Simulation summary

DFT (r2SCAN) gives orthorhombic Pt5GaAl2 (space group No. 55) an electrons per atom (filled shells, Pt 5d) of 9.0, a band centre from the Fermi level (filled shells, Pt 5d) of -4.14 eV, an electrons per atom (filled shells, Ga 4s) of 1.1, a band centre from the Fermi level (filled shells, Ga 4s) of -8.48 eV, an electrons per atom (filled shells, Ga 4p) of 2.3 and a band centre from the Fermi level (filled shells, Ga 4p) of -5.15 eV.